Relaxed structures from a DFT study of interstitial Fe in Ga3AlAs4 (P-43m)

They can include metastable forms and reference structures, such as a clean host or a free molecule. Learned potentials proposed many of the starting structures, and made any amorphous part.

A periodic cell (Al6As24FeGa18, charge +2, net moment 4 μB), relaxed in DD-RSH-CAM:
49
Lattice="-5.6712 -5.6712 5.6712 -5.6712 5.6712 5.6712 -5.6712 0 -11.3425" pbc="T T T"
As -7.123 1.399 -7.072
Ga -8.51 -2.832 -5.779
Al -5.609 0.054 -5.727
Ga -8.53 2.841 -5.675
As -9.973 -4.289 -4.3
As -7.045 -1.378 -4.295
As -9.952 1.424 -4.275
As -4.261 1.403 -4.228
Ga -11.35 2.841 -2.852
Ga -11.462 -2.835 -2.837
Fe -8.514 -2.846 -2.837
Ga -2.814 -0.004 -2.829
Ga -8.507 0.104 -2.84
As -9.967 -1.377 -1.378
As -4.229 -1.398 -1.396
As -12.749 1.4 -1.445
As -7.06 1.421 -1.4
As -9.933 4.226 -1.407
Al -5.656 0.001 0.004
Ga -8.482 2.838 0
Ga -8.494 -2.838 0.101
Al -11.399 0.057 0.06
As -12.747 -1.445 1.405
As -7.061 -1.396 1.426
As -1.426 -1.414 1.423
As -9.889 1.403 1.406
As -4.261 1.418 1.415
As -7.086 4.254 1.422
Ga -5.671 -2.844 2.834
Ga -14.177 -0.091 2.834
Ga -2.855 -0.003 2.82
Ga -11.228 2.835 2.841
Ga -5.671 2.829 2.834
Ga -11.333 -2.83 2.852
Ga -8.487 -0.004 2.851
As -9.915 -1.415 4.249
As -4.281 -1.397 4.243
As -7.091 -4.239 4.254
As -12.707 1.379 4.297
As -7.08 1.418 4.254
Al -5.741 5.611 5.606
Ga -8.521 -2.847 5.671
Al -11.269 -0.058 5.735
Al -5.684 0.002 5.665
Ga -8.491 2.827 5.666
As -7.111 -1.4 7.063
As -9.918 1.434 7.087
Ga -8.525 -0.004 8.496
As -9.925 -1.416 9.916

A periodic cell (Al6As24FeGa18, charge +1, net moment 3 μB), relaxed in DD-RSH-CAM:
49
Lattice="-5.6712 -5.6712 5.6712 -5.6712 5.6712 5.6712 -5.6712 0 -11.3425" pbc="T T T"
As -7.078 -1.406 -9.931
As -7.086 1.421 -7.094
Ga -8.559 -2.756 -5.754
Al -5.686 0.031 -5.658
Ga -8.511 2.842 -5.686
As -7.094 -1.388 -4.252
As -9.928 1.42 -4.266
As -9.907 -4.272 -4.246
Ga -11.361 2.82 -2.854
Ga -11.345 -2.837 -2.848
Ga -5.578 -2.741 -2.792
Ga -8.516 0.026 -2.83
Ga -2.81 0.017 -2.848
As -9.894 -1.447 -1.448
As -4.202 -1.366 -1.369
As -12.766 1.394 -1.425
As -7.076 1.419 -1.419
As -10.005 4.186 -1.336
Al -11.287 -0.044 -0.057
Ga -8.49 -2.846 -0.011
Al -16.996 -0.009 -0.009
Al -5.675 0.017 0.012
Ga -8.482 2.822 0.014
As -9.918 -4.25 1.409
As -12.76 -1.403 1.419
As -7.081 -1.419 1.401
As -9.915 1.398 1.42
As -4.252 1.421 1.413
As -7.076 4.265 1.405
Fe -12.787 1.432 1.457
Ga -5.681 -2.855 2.814
Ga -11.325 -2.831 2.837
Ga -8.501 -0.03 2.846
Ga -2.828 0.011 2.821
Ga -5.674 2.832 2.825
Ga -14.287 -0.135 2.93
As -4.308 -1.372 4.214
As -12.761 1.397 4.215
As -7.09 1.416 4.243
As -4.263 4.245 4.25
As -7.069 -4.26 4.264
As -9.92 -1.427 4.261
Al -11.333 -0.007 5.647
Ga -8.498 -2.846 5.669
Al -5.692 0.019 5.677
Ga -8.487 2.818 5.685
As -7.084 -1.419 7.079
As -9.93 1.404 7.074
Ga -8.528 -0.029 8.495

A periodic cell (Al6As24FeGa18, charge +4, net moment 2 μB), relaxed in DD-RSH-CAM with forces of up to 0.13 eV/Å left:
49
Lattice="-5.6712 -5.6712 5.6712 -5.6712 5.6712 5.6712 -5.6712 0 -11.3425" pbc="T T T"
As -7.087 -1.402 -9.907
Ga -8.498 0.017 -8.511
As -9.915 -1.373 -7.087
As -7.056 1.412 -7.091
Ga -8.475 -2.736 -5.672
Al -11.311 0.025 -5.674
Al -5.643 0.018 -5.663
Ga -8.477 2.767 -5.669
As -12.721 -1.388 -4.269
As -7.041 -1.373 -4.251
As -9.952 -4.192 -4.217
As -9.895 1.412 -4.244
Ga -11.233 2.914 -2.903
Ga -11.388 -2.761 -2.768
Ga -5.632 -2.807 -2.841
Ga -8.455 0.009 -2.829
Ga -2.813 0.026 -2.84
As -12.672 1.482 -1.451
As -7.038 -4.204 -1.411
As -9.871 -1.4 -1.428
As -4.239 -1.377 -1.416
As -7.066 1.443 -1.415
As -9.904 4.285 -1.397
Ga -8.46 -2.81 0.012
Fe -14.146 0.025 0.003
Al -11.215 0.013 0.006
Al -5.642 0.033 -0.004
Al -0.07 0.018 -0.007
Ga -8.469 2.858 -0.009
As -9.889 -4.233 1.391
As -7.052 -1.377 1.412
As -4.219 1.441 1.414
As -9.881 1.462 1.424
As -7.075 4.304 1.403
As -12.671 -1.432 1.454
Ga -5.649 -2.798 2.832
Ga -8.468 0.026 2.826
Ga -5.732 2.791 2.755
Ga -11.219 -2.884 2.911
Ga -14.13 0.017 2.921
As -7.081 -4.209 4.247
As -4.287 4.239 4.225
As -9.885 -1.364 4.269
As -7.068 1.437 4.281
Ga -8.493 2.869 5.647
Ga -8.485 -2.803 5.671
Al -11.312 0.034 5.666
As -9.918 1.467 7.085
Ga -8.491 0.022 8.421

A periodic cell (Al6As24FeGa18, charge -2), relaxed in DD-RSH-CAM with forces of up to 0.12 eV/Å left:
49
Lattice="-5.6712 -5.6712 5.6712 -5.6712 5.6712 5.6712 -5.6712 0 -11.3425" pbc="T T T"
As -9.904 -1.406 -7.085
As -7.05 1.384 -7.145
Ga -8.456 -2.902 -5.752
Al -11.327 -0.003 -5.678
Al -5.654 -0.013 -5.701
Ga -8.475 2.741 -5.705
As -10.043 -4.27 -4.301
As -7.065 -1.319 -4.267
As -9.905 1.378 -4.26
Fe -7.906 -3.513 -3.45
Ga -2.812 -0.016 -2.871
Ga -5.64 2.748 -2.867
Ga -11.309 2.834 -2.881
Ga -11.284 -2.793 -2.811
Ga -8.556 -0.069 -2.774
As -12.719 1.385 -1.547
As -15.554 -1.444 -1.423
As -4.246 -1.385 -1.422
As -7.074 1.386 -1.422
As -9.912 4.249 -1.428
As -7.049 -4.24 -1.307
As -10.049 -1.321 -1.295
Ga -8.536 -2.783 -0.049
Al -5.658 0.003 0.003
Ga -8.475 2.828 -0.022
Al -12.11 0.743 0.761
As -9.885 -4.286 1.37
As -12.709 -1.57 1.359
As -7.053 -1.431 1.402
As -9.818 1.401 1.415
As -4.231 1.41 1.402
As -7.043 4.239 1.397
Ga -5.635 -2.828 2.824
Ga -14.121 -0.102 2.769
Ga -8.455 -0.023 2.828
Ga -2.808 -0.029 2.805
Ga -11.268 2.808 2.808
Ga -5.645 2.825 2.832
As -7.06 -4.276 4.212
As -9.911 -1.446 4.221
As -7.069 1.41 4.259
Ga -8.477 -2.856 5.636
Al -11.31 -0.024 5.639
Ga -8.52 2.834 5.643
Al -5.657 5.64 5.622
As -7.066 -1.438 7.047
As -7.074 4.233 7.034
As -9.919 1.395 7.064
Ga -8.49 -0.027 8.453

A periodic cell (Al6As24FeGa18, charge -2, net moment 2 μB), relaxed in DD-RSH-CAM with forces of up to 0.14 eV/Å left:
49
Lattice="-5.6712 -5.6712 5.6712 -5.6712 5.6712 5.6712 -5.6712 0 -11.3425" pbc="T T T"
As -7.058 1.386 -7.149
As -9.892 4.222 -7.097
Ga -8.474 -2.902 -5.835
Al -11.326 0.001 -5.667
Al -5.635 0.014 -5.721
Ga -8.497 2.732 -5.714
As -10.086 -4.254 -4.297
As -7.063 -1.302 -4.26
As -9.908 1.38 -4.25
Fe -7.895 -3.487 -3.454
Ga -2.803 -0.001 -2.869
Ga -11.307 2.843 -2.881
Ga -11.315 -2.749 -2.799
Ga -8.567 -0.057 -2.76
Ga -5.635 2.74 -2.847
As -12.713 1.359 -1.554
As -4.212 -1.365 -1.394
As -7.083 1.391 -1.415
As -9.915 4.243 -1.422
As -7.06 -4.253 -1.272
As -10.065 -1.29 -1.282
Ga -8.555 -2.753 -0.033
Al -5.669 0.009 0.004
Ga -8.466 2.841 -0.016
Al -12.055 0.68 0.704
As -12.692 -1.592 1.341
As -9.883 -4.284 1.377
As -7.059 -1.425 1.406
As -9.812 1.388 1.411
As -4.236 1.416 1.389
As -7.04 4.237 1.414
Ga -14.103 -0.173 2.733
Ga -5.644 -2.834 2.814
Ga -8.449 -0.026 2.847
Ga -2.814 -0.014 2.792
Ga -11.182 2.806 2.843
Ga -5.644 2.804 2.83
As -7.053 -4.269 4.215
As -9.912 -1.453 4.224
As -4.256 -1.384 4.226
As -7.062 1.413 4.266
Ga -8.479 -2.868 5.634
Al -5.682 5.617 5.611
Al -11.29 -0.049 5.668
Ga -8.503 2.821 5.653
As -7.086 -1.428 7.04
As -7.075 4.232 7.048
As -9.922 1.406 7.064
Ga -8.511 -0.034 8.448

A periodic cell (Al6As24FeGa18, charge -4), relaxed in DD-RSH-CAM with forces of up to 0.21 eV/Å left:
49
Lattice="-5.6712 -5.6712 5.6712 -5.6712 5.6712 5.6712 -5.6712 0 -11.3425" pbc="T T T"
Ga -8.48 -0.015 -8.513
As -7.127 1.402 -7.038
Al -5.648 -0.008 -5.721
Ga -8.554 -2.824 -5.646
Ga -8.536 2.679 -5.449
As -7.082 -1.393 -4.293
As -4.208 1.37 -4.295
As -9.974 -4.234 -4.241
As -12.783 -1.399 -4.212
As -10.045 1.287 -4.156
Ga -5.664 -2.806 -2.876
Ga -2.776 -0.01 -2.864
Ga -11.394 -2.815 -2.76
Ga -8.504 -0.055 -2.807
Ga -5.562 2.719 -2.765
Ga -11.401 2.841 -2.812
As -4.265 -1.364 -1.463
As -9.897 4.282 -1.48
As -7.085 -4.209 -1.441
As -9.937 -1.416 -1.355
As -12.827 1.401 -1.363
As -7.092 1.393 -1.412
Ga -8.47 2.908 -0.05
Ga -8.48 -2.822 0.015
Fe -14.09 -0.72 0.049
Al -5.66 0.006 -0.013
Al -11.297 0.067 0.016
As -7.077 -1.368 1.407
As -4.239 1.388 1.404
As -9.882 1.505 1.376
As -7.032 4.264 1.373
As -12.435 -1.312 1.619
Ga -5.684 -2.786 2.835
Ga -14.134 0.011 2.763
Ga -8.547 0.011 2.805
Ga -5.676 2.781 2.8
As -7.111 1.404 4.248
As -7.114 -4.191 4.252
As -9.908 -1.406 4.284
As -4.264 -1.386 4.261
Al -5.684 -5.613 5.603
Al -11.341 0.036 5.628
Ga -8.507 2.906 5.611
Ga -8.51 -2.804 5.71
Al -5.729 -0.031 5.666
As -9.96 1.523 7.005
As -7.057 4.284 7.025
Ga -8.571 0.09 8.419
As -10.054 -1.287 9.758

A periodic cell (Al6As24FeGa18, charge -4, net moment 4 μB), relaxed in DD-RSH-CAM with forces of up to 0.16 eV/Å left:
49
Lattice="-5.6712 -5.6712 5.6712 -5.6712 5.6712 5.6712 -5.6712 0 -11.3425" pbc="T T T"
As -9.926 -1.374 -7.077
As -7.057 1.377 -7.107
Ga -8.505 -2.8 -5.673
Al -5.664 -0.005 -5.673
Ga -8.503 2.711 -5.68
As -9.933 -4.235 -4.266
As -7.093 -1.377 -4.258
As -4.223 1.384 -4.284
As -12.739 -1.395 -4.226
As -9.949 1.383 -4.238
Ga -5.674 -2.798 -2.855
Ga -11.355 2.871 -2.886
Ga -11.325 -2.788 -2.785
Ga -8.512 0.004 -2.815
Ga -2.795 0 -2.848
Ga -5.555 2.722 -2.736
As -7.062 -4.195 -1.39
As -4.261 -1.382 -1.442
As -12.761 1.423 -1.401
As -7.094 1.395 -1.378
As -9.95 4.275 -1.439
As -9.927 -1.375 -1.348
Ga -8.484 -2.798 0.03
Fe -14.184 -0.511 -0.004
Al -5.664 -0.017 -0.004
Ga -8.525 2.872 -0.037
Al -11.318 0.041 0.06
As -7.069 -1.384 1.437
As -1.421 -1.393 1.356
As -4.225 1.393 1.366
As -9.906 1.466 1.426
As -7.1 4.275 1.356
As -12.577 -1.395 1.61
Ga -5.769 2.717 2.705
Ga -5.652 -2.801 2.843
Ga -8.534 -0.009 2.839
Ga -2.826 -0.004 2.811
Ga -14.15 0.039 2.901
As -4.447 4.256 4.07
As -7.083 -4.213 4.243
As -9.917 -1.399 4.313
As -7.106 1.383 4.268
Al -5.688 -5.647 5.624
Ga -8.516 2.862 5.623
Ga -8.468 -2.796 5.688
Al -11.343 0.031 5.667
Al -5.68 0.002 5.678
As -9.943 1.471 7.049
Ga -8.553 0.023 8.445

A periodic cell (Al6As24FeGa18, charge -3, net moment 1 μB), relaxed in DD-RSH-CAM with forces of up to 0.11 eV/Å left:
49
Lattice="-5.6712 -5.6712 5.6712 -5.6712 5.6712 5.6712 -5.6712 0 -11.3425" pbc="T T T"
As -7.061 1.416 -7.1
Ga -8.485 2.779 -5.659
Ga -8.444 -2.616 -5.617
Al -11.314 0.029 -5.648
Al -5.626 0.089 -5.648
As -10.066 -4.234 -4.196
As -7.021 -1.231 -4.19
As -9.923 1.425 -4.215
Ga -11.307 2.912 -2.852
Ga -11.358 -2.739 -2.767
Ga -8.472 0.093 -2.76
Ga -2.893 -0.06 -2.737
As -4.41 -1.552 -1.556
As -12.689 1.407 -1.515
As -15.539 -1.371 -1.373
As -9.879 -1.382 -1.381
As -7.033 -4.209 -1.269
As -7.009 1.448 -1.339
As -9.935 4.237 -1.324
Al -5.54 -0.042 -0.032
Ga -8.46 -2.771 0.072
Al -11.195 0.068 0.075
Ga -8.415 2.871 0.061
Fe -13.583 0.703 0.664
As -9.86 -4.224 1.446
As -12.715 -1.504 1.415
As -7.004 -1.358 1.447
As -1.421 -1.401 1.397
As -4.237 1.447 1.42
As -9.754 1.442 1.481
As -7.041 4.308 1.484
Ga -12.049 2.124 2.105
Ga -5.647 -2.847 2.838
Ga -2.819 0.019 2.819
Ga -11.265 -2.837 2.895
Ga -8.397 0.021 2.904
Ga -5.633 2.859 2.872
Ga -14.146 0.016 3.036
As -7.076 -4.267 4.242
As -4.269 -1.374 4.242
As -9.883 -1.366 4.298
As -7.043 1.475 4.33
Ga -8.574 2.943 5.615
Al -5.69 -5.654 5.675
Ga -8.469 -2.84 5.665
Al -11.305 0.018 5.734
As -7.064 -1.398 7.063
As -9.883 1.442 7.082
Ga -8.48 0.017 8.465

A periodic cell (Al6As24FeGa18, charge -1, net moment 3 μB), relaxed in DD-RSH-CAM:
49
Lattice="-5.6712 -5.6712 5.6712 -5.6712 5.6712 5.6712 -5.6712 0 -11.3425" pbc="T T T"
As -7.077 1.41 -7.082
Ga -8.61 -2.771 -5.784
Al -5.681 -0.009 -5.661
Ga -8.516 2.815 -5.677
As -9.936 -4.261 -4.271
As -7.081 -1.445 -4.264
As -4.26 1.405 -4.266
As -12.742 4.256 -4.261
As -9.928 1.401 -4.25
Ga -2.803 0.026 -2.855
Ga -11.349 -2.844 -2.847
Ga -8.495 -0.017 -2.848
Ga -11.352 2.815 -2.839
Ga -5.665 2.819 -2.832
Ga -5.561 -2.763 -2.729
As -9.904 -1.45 -1.446
As -4.198 -1.327 -1.352
As -12.764 1.399 -1.414
As -7.093 1.407 -1.418
As -9.965 4.208 -1.374
Ga -8.504 -2.851 -0.006
Al -11.296 -0.054 -0.046
Al -5.688 0.027 0.022
Ga -8.496 2.825 0.014
As -12.749 -1.437 1.403
As -7.092 -1.418 1.401
Fe -12.768 1.445 1.431
As -9.929 1.408 1.419
As -4.258 1.435 1.409
As -7.07 4.262 1.407
Ga -5.677 -2.833 2.812
Ga -8.509 -0.018 2.841
Ga -2.814 0.029 2.802
Ga -5.678 2.832 2.837
Ga -14.236 -0.074 2.889
As -4.31 -1.328 4.194
As -7.064 -4.247 4.253
As -9.924 -1.428 4.255
As -12.743 1.405 4.26
As -7.101 1.42 4.257
As -4.264 4.241 4.26
Ga -8.497 -2.838 5.664
Al -11.325 -0.012 5.66
Al -5.696 0.026 5.681
Ga -8.497 2.834 5.688
Al -5.666 5.66 5.657
As -7.086 -1.413 7.08
As -9.929 1.411 7.082
Ga -8.522 -0.019 8.508

A periodic cell (Al6As24FeGa18, charge +4, net moment 4 μB), relaxed in DD-RSH-CAM:
49
Lattice="-5.6712 -5.6712 5.6712 -5.6712 5.6712 5.6712 -5.6712 0 -11.3425" pbc="T T T"
As -7.047 1.404 -7.102
Ga -8.477 -2.699 -5.673
Al -11.322 0.028 -5.689
Al -5.636 0.029 -5.652
Ga -8.477 2.746 -5.673
As -9.927 -4.211 -4.236
As -7.027 -1.375 -4.235
As -9.906 1.404 -4.241
Ga -11.228 2.948 -2.924
Ga -11.394 -2.725 -2.75
Ga -8.446 0.02 -2.827
Ga -2.825 0.007 -2.827
Ga -5.517 2.766 -2.73
As -7.029 -4.208 -1.4
As -9.851 -1.397 -1.419
As -4.239 -1.374 -1.411
As -7.062 1.45 -1.405
As -12.699 1.461 -1.433
As -9.907 4.276 -1.377
Ga -8.45 -2.817 0.016
Fe -14.149 0.035 -0.001
Al -11.192 0.027 0.009
Al -5.643 0.02 0
Al -0.094 0.026 -0.008
Ga -8.463 2.852 0.008
As -9.878 -4.226 1.397
As -12.699 -1.403 1.427
As -7.046 -1.376 1.412
As -1.434 -1.398 1.421
As -4.22 1.448 1.404
As -9.869 1.465 1.438
As -7.075 4.32 1.405
Ga -5.763 2.765 2.727
Ga -5.66 -2.821 2.823
Ga -8.458 0.008 2.825
Ga -2.838 0.021 2.828
Ga -11.293 2.849 2.846
Ga -14.131 0.019 2.953
As -7.085 -4.206 4.231
As -4.258 -1.373 4.237
As -9.879 -1.35 4.267
As -7.074 1.447 4.275
Ga -8.492 -2.82 5.661
Al -11.314 0.015 5.672
Ga -8.506 2.854 5.652
As -7.05 -1.396 7.05
As -9.925 1.463 7.07
Ga -8.493 0.021 8.389
As -9.928 -1.403 9.916

A periodic cell (Al6As24FeGa18, charge +1, net moment 3 μB), relaxed in HSE06:
49
Lattice="-5.6712 -5.6712 5.6712 -5.6712 5.6712 5.6712 -5.6712 0 -11.3425" pbc="T T T"
Al -5.68 -0.008 -11.318
As -9.931 -1.422 -7.076
As -7.099 1.403 -7.091
Ga -8.522 -2.841 -5.66
Ga -8.53 2.825 -5.683
Al -5.719 -0.04 -5.623
As -9.934 1.421 -4.251
As -9.919 -4.27 -4.213
As -7.116 -1.442 -4.227
As -4.248 1.399 -4.246
Ga -11.428 -2.746 -2.872
Ga -5.67 -2.833 -2.826
Ga -8.497 0.025 -2.843
Ga -2.816 -0.027 -2.827
Ga -11.36 2.839 -2.838
Ga -5.656 2.824 -2.818
Fe -9.896 -4.238 -1.46
As -9.918 -1.388 -1.421
As -4.256 -1.422 -1.411
As -12.77 1.423 -1.411
As -7.087 1.422 -1.408
As -9.922 4.263 -1.422
Al -11.33 0.031 -0.011
Al -5.652 0.016 -0.006
Ga -8.502 2.84 0.015
Ga -8.462 -2.762 0.075
As -12.691 -1.479 1.348
As -9.926 1.423 1.426
As -4.25 1.417 1.43
As -7.082 4.242 1.425
As -7.044 -1.382 1.453
Ga -14.077 -0.128 2.751
Ga -8.514 0.008 2.849
Ga -2.84 -0.029 2.826
Ga -5.669 2.83 2.846
Ga -5.663 -2.854 2.856
As -12.78 1.403 4.243
As -7.087 -4.265 4.265
As -9.933 -1.41 4.258
As -7.093 1.421 4.256
As -4.264 4.261 4.264
Ga -8.525 -2.853 5.66
Al -11.361 -0.01 5.681
Al -5.668 0.015 5.66
Ga -8.516 2.825 5.674
As -7.137 -1.376 7.05
As -9.942 1.413 7.082
As -7.096 4.242 7.085
Ga -8.531 0.015 8.52

A periodic cell (Al6As24FeGa18, net moment 2 μB), relaxed in DD-RSH-CAM:
49
Lattice="-5.6712 -5.6712 5.6712 -5.6712 5.6712 5.6712 -5.6712 0 -11.3425" pbc="T T T"
As -7.084 1.412 -7.084
Ga -8.605 -2.76 -5.771
Al -5.68 0 -5.664
Ga -8.522 2.834 -5.686
Al -11.333 5.658 -5.679
As -9.938 -4.259 -4.265
As -7.081 -1.429 -4.264
As -9.923 1.406 -4.258
As -4.259 1.41 -4.261
As -12.746 4.251 -4.258
Ga -2.811 0.021 -2.856
Ga -11.355 -2.833 -2.842
Ga -8.496 -0.011 -2.849
Ga -11.342 2.831 -2.844
Ga -5.574 -2.756 -2.738
As -9.9 -1.436 -1.449
As -4.199 -1.356 -1.363
As -12.759 1.408 -1.413
As -7.084 1.409 -1.423
As -9.962 4.231 -1.377
Al -11.292 -0.062 -0.05
Ga -8.507 -2.837 0.001
Al -5.686 0.018 0.011
Ga -8.491 2.835 0.002
As -12.749 -1.426 1.404
As -7.09 -1.418 1.404
Fe -12.764 1.445 1.424
As -9.928 1.413 1.414
As -4.261 1.426 1.411
As -7.075 4.254 1.409
Ga -5.682 -2.856 2.812
Ga -11.327 -2.835 2.846
Ga -8.516 -0.015 2.839
Ga -2.818 0.022 2.812
Ga -5.681 2.817 2.835
Ga -14.233 -0.077 2.887
As -4.308 -1.355 4.201
As -4.268 4.242 4.25
As -7.068 -4.257 4.258
As -9.919 -1.428 4.265
As -12.748 1.409 4.261
As -7.1 1.412 4.257
Ga -8.497 -2.853 5.668
Al -11.334 -0.013 5.659
Al -5.688 0.02 5.685
Ga -8.496 2.811 5.692
As -7.087 -1.417 7.08
As -9.93 1.401 7.085
Ga -8.515 -0.016 8.514

A periodic cell (Al6As24FeGa18, charge +1, net moment 3 μB), relaxed in DD-RSH-CAM:
49
Lattice="-5.6712 -5.6712 5.6712 -5.6712 5.6712 5.6712 -5.6712 0 -11.3425" pbc="T T T"
As -9.926 -1.412 -7.074
As -7.107 1.402 -7.085
Ga -8.501 -2.837 -5.682
Ga -8.533 2.829 -5.677
Al -5.74 -0.062 -5.63
As -9.934 -4.263 -4.279
As -7.114 -1.449 -4.217
As -9.932 1.415 -4.245
Ga -11.427 -2.788 -2.914
Ga -8.513 0.002 -2.828
Ga -2.828 -0.021 -2.845
Ga -11.363 2.839 -2.847
Ga -5.663 2.819 -2.832
Fe -9.902 -4.222 -1.426
As -7.117 -4.249 -1.398
As -9.911 -1.435 -1.401
As -4.258 -1.412 -1.413
As -12.753 1.409 -1.413
As -7.087 1.413 -1.414
As -9.938 4.239 -1.401
Al -11.33 0.002 -0.011
Al -5.646 0.027 -0.013
Al -0.021 -0.014 -0.003
Ga -8.498 2.827 0.018
Ga -8.399 -2.722 0.131
As -9.916 -4.262 1.397
As -12.716 -1.459 1.369
As -1.423 -1.416 1.408
As -9.938 1.412 1.419
As -4.248 1.421 1.42
As -7.081 4.242 1.419
As -7.009 -1.338 1.497
Ga -14.138 -0.092 2.757
Ga -2.843 -0.021 2.821
Ga -5.67 2.828 2.839
Ga -5.65 -2.86 2.866
Ga -8.53 0.024 2.868
Ga -11.342 2.826 2.853
As -7.099 -4.264 4.258
As -9.951 -1.408 4.259
As -7.087 1.424 4.265
As -4.266 4.258 4.257
Ga -8.524 -2.839 5.655
Al -11.366 -0.006 5.682
Al -5.662 0.019 5.663
Ga -8.511 2.836 5.673
As -7.127 -1.368 7.046
As -9.939 1.414 7.076
Ga -8.53 0.015 8.517

A periodic cell (Al6As24FeGa18, charge +1, atomic moments summing to 2.9 μB), relaxed in r2SCAN:
49
Lattice="-5.6712 -5.6712 5.6712 -5.6712 5.6712 5.6712 -5.6712 0 -11.3425" pbc="T T T"
Al -5.687 -0.012 -11.32
As -9.929 -1.428 -7.073
As -7.098 1.404 -7.091
Ga -8.518 -2.843 -5.655
Ga -8.532 2.826 -5.68
Al -5.702 -0.035 -5.633
As -9.927 -4.269 -4.211
As -7.105 -1.434 -4.237
As -9.931 1.42 -4.245
As -4.236 1.398 -4.244
Ga -11.422 -2.743 -2.861
Ga -5.671 -2.828 -2.828
Ga -8.489 0.022 -2.846
Ga -2.808 -0.032 -2.822
Ga -11.369 2.837 -2.842
Ga -5.652 2.825 -2.824
Fe -9.898 -4.236 -1.461
As -15.602 -1.406 -1.409
As -9.922 -1.372 -1.423
As -4.261 -1.416 -1.411
As -12.776 1.42 -1.415
As -7.084 1.424 -1.413
As -9.922 4.248 -1.42
Al -11.343 0.031 -0.003
Al -5.659 0.013 0
Ga -8.492 2.838 0.02
Ga -8.472 -2.762 0.058
As -12.709 -1.474 1.362
As -9.93 1.426 1.422
As -4.252 1.415 1.435
As -7.073 4.243 1.425
As -7.059 -1.39 1.451
Ga -14.093 -0.124 2.767
Ga -8.515 0.016 2.846
Ga -2.839 -0.034 2.829
Ga -5.666 2.833 2.85
Ga -5.663 -2.853 2.854
As -9.925 -1.413 4.25
As -12.777 1.401 4.242
As -7.089 -4.256 4.266
As -7.09 1.422 4.257
Ga -8.529 -2.854 5.665
Al -11.351 -0.013 5.678
Al -5.663 0.014 5.661
Ga -8.522 2.824 5.666
As -7.126 -1.384 7.051
As -9.939 1.416 7.084
As -7.106 4.237 7.081
Ga -8.527 0.009 8.512
